Calculated properties

Compound; Symmetry; Functional; E_f [eV per atom]
Sn2As; P-3m1; r2SCAN+rVV10; 0.0
Ru3Rh3H4; R-3m; r²SCAN; 0.1
WCl3; P6_3/mcm; r2SCAN+U+rVV10; -1.0
Al3Ti4Ta2NbO20; Cm; r²SCAN; -3.2